We ran r2SCAN+rVV10 on rescaled rev-vdW-DF2 geometries on the Hf_Al defect in the first atomic plane of the Al-terminated (001) facet of θ-CuAl$_2$ (remark: the same calculation in rev-vdW-DF2 missed its lab check on pure metals; run without spin, though it may be magnetic) and found that its energy to replace one aluminum atom with hafnium using the elemental solids as reservoirs is 0.13 eV and its seg. energy (ref. like site at depth 4.7 Å, negative favors this site) is 0.53 eV.

We ran BEEF-vdW on rescaled rev-vdW-DF2 geometries on Si in place of one Mo atom 3.0 Å below the Mo(100) surface (remark: the same calculation in rev-vdW-DF2 missed its lab check on pure metals) and found that its energy to replace one molybdenum atom with silicon using the elemental solids as reservoirs is -0.59 eV and its seg. energy (ref. like site at depth 4.6 Å, negative favors this site) is -0.50 eV.

We ran RPBE on rescaled rev-vdW-DF2 geometries on Cl in place of one Al atom in the top plane of the Al-terminated Al3Ta(110) surface (Cl relaxes off the site) (remark: the same calculation in rev-vdW-DF2 missed its lab check on pure metals) and found that its reaction energy for substituting Cl for Al, consuming HCl(g) and yielding ½ H$_2$(g) and Al(s) is 0.15 eV and its seg. energy (ref. like site at depth 5.3 Å, negative favors this site) is -4.07 eV.

We ran r2SCAN+rVV10 on rescaled rev-vdW-DF2 geometries on one Sn atom replacing one Al atom 2.8 Å under the Al-terminated (100) face of RuAl (remark: the same calculation in rev-vdW-DF2 missed its lab check on pure metals) and found that its substitution energy E$_{sub}$ (Sn from solid α-Sn, Al to solid Al) is 1.42 eV and its seg. energy (ref. like site at depth 5.8 Å, negative favors this site) is 0.09 eV.

When C substituting for one Ti atom at a depth of 1.1 Å in Si/Ti-terminated Ti$_5$Si$_3$(0001) (C relaxes off the site) is calculated with rev-vdW-DF2 (remark: this method missed its lab check on pure metals), the reaction energy for C substitution on the Ti site, consuming CH$_4$(g) and producing 2 H$_2$(g) and Ti(s) is 4.99 eV and the seg. energy (ref. like site at depth 3.8 Å, negative favors this site) is -0.02 eV.

When S in place of one Si atom in the top plane of the Si-terminated IrSi(011) surface (axes b < a < c) is calculated with rev-vdW-DF2 (remark: this method missed its lab check on pure metals), the E$_{sub}$ (S from H$_2$S(g) − H$_2$(g), Si to Si(s)) is -0.03 eV.

When one O atom replacing one Si atom 5.6 Å under the Si-terminated (021) face of ZrSi$_2$ (axes c < a < b) is calculated with BEEF-vdW on rescaled rev-vdW-DF2 geometries (remark: the same calculation in rev-vdW-DF2 missed its lab check on pure metals), the E$_{sub}$ (O from H$_2$O(g) − H$_2$(g), Si to Si(s)) is 1.38 eV.

We ran r2SCAN+rVV10 on rescaled rev-vdW-DF2 geometries on stepped Ir(211) with one Ir atom at a depth of 0.7 Å replaced by C (C relaxes off the site) (remark: the same calculation in rev-vdW-DF2 missed its lab check on pure metals; metastable, as a structure with a displaced host atom lies over 1 eV lower) and found that its reaction energy for C substitution on the Ir site, consuming CH$_4$(g) and producing 2 H$_2$(g) and Ir(s) is 3.59 eV and its seg. energy (ref. like site at depth 4.6 Å, negative favors this site) is -0.87 eV.

When substitutional Ti on the Si site 3.5 Å below the Ni-terminated δ-Ni$_2$Si(100) surface (axes b < a < c) is calculated with r2SCAN+rVV10 on rescaled rev-vdW-DF2 geometries (remark: the same calculation in rev-vdW-DF2 missed its lab check on pure metals; the clean slab may be magnetic), the energy to replace one silicon atom with titanium using the elemental solids as reservoirs is 0.74 eV.

When Pt_Al in CoAl(110) (top surface layer, Al/Co-terminated) is calculated with BEEF-vdW on rescaled rev-vdW-DF2 geometries (remark: the same calculation in rev-vdW-DF2 missed its lab check on pure metals), the energy to replace one aluminum atom with platinum using the elemental solids as reservoirs is 1.06 eV.

We ran RPBE on rescaled rev-vdW-DF2 geometries on Ta in place of one Mo atom 1.1 Å below the Si-terminated tetragonal MoSi2(112) surface (remark: the same calculation in rev-vdW-DF2 missed its lab check on pure metals) and found that its energy to replace one molybdenum atom with tantalum using the elemental solids as reservoirs is 0.32 eV and its seg. energy (ref. like site at depth 5.0 Å, negative favors this site) is -0.23 eV.

When Hf in place of one Rh atom 2.2 Å below the Rh(111) surface is calculated with RPBE on rescaled rev-vdW-DF2 geometries (remark: the same calculation in rev-vdW-DF2 missed its lab check on pure metals), the energy to replace one rhodium atom with hafnium using the elemental solids as reservoirs is -2.92 eV and the seg. energy (ref. like site at depth 4.3 Å, negative favors this site) is -0.56 eV.